Simulation summary

half-Heusler NbFeBi (space group F-43m)
functional: r2SCAN meta-GGA
electron effective mass: 0.35 m_e

Sn4PbSeTe4 (space group R3m)
functional: mTASK
electron effective mass: 0.20 m_e

Ca6TiS8 (space group Fm-3m)
functional: DFT (PBEsol)
remark: doubtful
electron effective mass: 1.25 m_e

LiCu3SSe (space group P3m1)
functional: r2SCAN meta-GGA
electron effective mass: 0.25 m_e

CdHg2Zn3S6 (space group P3m1)
functional: vdW-DF-cx
electron effective mass: 0.09 m_e

La3YS6 (space group P3m1)
functional: DFT (PBEsol)
remark: doubtful
electron effective mass: 0.58 m_e

BaSr2Hf3O9 (space group P4/mmm)
functional: DFT (PBEsol)
electron effective mass: 0.46 m_e

In4S4TeSe (space group C2/m)
functional: HISS+SOC
electron effective mass: 0.69 m_e

Zr2TiS3H3Br3 (space group Cm)
functional: rVV10
electron effective mass: 1.44 m_e

Li2Tl2STe3 (space group C2)
functional: optB88-vdW
electron effective mass: 0.15 m_e

Ca2Zn3CdSe4Te2 (space group P1)
functional: r2SCAN+D3(BJ)
electron effective mass: 0.18 m_e

HfSiC2 (space group P63mc)
functional: r2SCAN meta-GGA
electron effective mass: 0.35 m_e

HgBeC4N4S4 (space group I-4)
functional: r2SCAN+SOC
electron effective mass: 2.73 m_e

K2LiF3 (space group C2/c)
functional: HSEsol
electron effective mass: 0.60 m_e

Rh4Bi4SeS3 (space group R3)
functional: AM05
electron effective mass: 0.43 m_e

K2AlH5 (space group P4/mmm)
functional: HSE06 hybrid DFT
electron effective mass: 0.49 m_e

HfSeH2 (space group R3m)
functional: mBEEF
remark: doubtful
electron effective mass: 0.33 m_e

RbYIn2Br6 (space group R3)
functional: DFT (PBEsol)
electron effective mass: 2.03 m_e

Sn2Cd2ZnTe5 (space group R3m)
functional: DFT (PBEsol)
electron effective mass: 0.58 m_e

CsRb3TeSe (space group I212121)
functional: r2SCAN meta-GGA
electron effective mass: 0.33 m_e

CdZn5S3Se3 (space group P3m1)
functional: mBJ
electron effective mass: 0.24 m_e

NaTlSeS2 (space group Cc)
functional: DFT (PBEsol)
electron effective mass: 0.31 m_e

TlGa4AlP6 (space group P3m1)
functional: SG4
remark: doubtful
electron effective mass: 0.26 m_e

Hg3As2Br2 (space group P-1)
functional: rVV10
remark: doubtful
electron effective mass: 0.28 m_e